| crystal | case | method | remark | result |
|---|---|---|---|---|
| non-crystalline InGaZnO$_4$ | metal with a share of the trapped electrons at an O vacancy holding one H (charge -1; with two electrons trapped on metals) | r2SCAN | such values missed their lab check, which had only other elements; a learned potential made the glass; some sites may ionize in a larger cell; some sites aren't minima in HSE06; some sites include a lasting rearrangement of the glass; most sites are probably less stable than at charge +1 | size of the quadrupole coupling C_Q of ¹¹⁵In (mean over the 5 sites where it's bonded to 5 O) 243 MHz |
| amorphous In-Ga-Zn-O (In:Ga:Zn = 2:1:3) | metal with a share of the trapped electrons at interstitial H (charge -1; with two electrons trapped on metals) | r2SCAN | such values missed their lab check, which had only other elements; a learned potential made the glass; some sites may ionize in a larger cell; most sites include a lasting rearrangement of the glass; most sites are probably less stable than at charge +1 | size of the quadrupole coupling C_Q of ¹¹⁵In (mean over 6 sites where that is In) 279 MHz; size of the quadrupole coupling C_Q of ¹¹⁵In (lowest of 6 sites where that is In) 160 MHz; size of the quadrupole coupling C_Q of ¹¹⁵In (highest of 6 sites where that is In) 379 MHz; scatter (1σ) of the size of the quadrupole coupling C_Q of ¹¹⁵In (over 6 sites where that is In) 79 MHz |